crystal, symmetry, case, theory, remark, result
GeSiO4, "Cmmm, No. 65", shear strain of +4.5% between the [001] and [100] directions, vdW-DF-cx, -, energy relative to the unstrained cell 11.48 meV/atom; shear stress 9.149 GPa
GaHg2CuTe3S, "Cm, No. 8", (001) plane strained biaxially by +1.2%, DFT (r2SCAN), -, "energy relative to the unstrained cell 1.322 meV/atom; mean in-plane stress, positive in tension 0.606 GPa"
Mg2Hg2Se3Te, R3m, +1% biaxial strain in the (11-20) plane, MACE-MPA-0 (machine-learned potential), -, "energy relative to the unstrained cell 1.267 meV/atom; mean in-plane stress, positive in tension 0.656 GPa"
AlIn3Se6, "R3, No. 146", (0001) plane strained biaxially by -1.5%, SevenNet-0 (machine-learned potential), -, "energy relative to the unstrained cell 3.014 meV/atom; mean in-plane stress, positive in tension -1.371 GPa"
BiScSb2Se2Te4, "Pm, No. 6", (010) plane strained biaxially by +1.5%, rVV10, -, "energy relative to the unstrained cell 2.632 meV/atom; mean in-plane stress, positive in tension 0.843 GPa"
CdSiBi2, "I-42d, No. 122", under uniaxial strain of -2% in the [100] direction, DFT (r2SCAN), -, "energy relative to the unstrained cell 1.430 meV/atom; uniaxial stress, positive in tension -0.664 GPa"
HfSiO4, "I4_1/amd, No. 141", "uniaxial [110] strain of -3%, laterally clamped", PET-MAD-S 1.6 (machine-learned potential), -, "energy relative to the unstrained cell 9.740 meV/atom; uniaxial stress, positive in tension -9.879 GPa"
In3Pd2, "P-3m1, No. 164", (0001) plane strained biaxially by -2.4%, HSE03, "doubtful: the k-mesh, or the interpolation on it, may be too coarse", "energy relative to the unstrained cell 9.676 meV/atom; mean in-plane stress, positive in tension -3.110 GPa"
Ti4RuPd, P4/mmm, -1% biaxial strain in the (001) plane, MS-PBEl, -, "energy relative to the unstrained cell 3.419 meV/atom; mean in-plane stress, positive in tension -2.731 GPa"
2-MnP4, P-1, +2% biaxial strain in the (010) plane, DFT-LDA, -, "energy relative to the unstrained cell 14.12 meV/atom; mean in-plane stress, positive in tension 7.808 GPa"
GaN, -, under uniaxial strain of +1.2% in the [1-100] direction, Tersoff (force field), -, "energy relative to the unstrained cell 1.343 meV/atom; uniaxial stress, positive in tension 3.163 GPa"
2H-AlCuO2, -, (11-20) plane strained biaxially by -1%, rigid-ion Morse (force field), -, "energy relative to the unstrained cell 3.469 meV/atom; mean in-plane stress, positive in tension -5.799 GPa"
Bi2Se2IBr, "Pm, No. 6", under uniaxial strain of +1.6% in the [001] direction, rVV10, -, "energy relative to the unstrained cell 0.807 meV/atom; uniaxial stress, positive in tension 0.471 GPa"
hexagonal-diamond Ge, P63/mmc, +1.5% shear strain between [0001] and [11-20], MACE-MPA-0+D3(BJ) (machine-learned potential), -, energy relative to the unstrained cell 0.679 meV/atom; shear stress 0.628 GPa
Sc2InAl3N6, P-3m1, +0.8% biaxial strain in the (0001) plane, DFT (r2SCAN), -, "energy relative to the unstrained cell 2.111 meV/atom; mean in-plane stress, positive in tension 4.448 GPa"
C40 CrSi2, P6222, -0.5% biaxial strain in the (0001) plane, DFT (PBEsol), -, "energy relative to the unstrained cell 0.823 meV/atom; mean in-plane stress, positive in tension -2.309 GPa"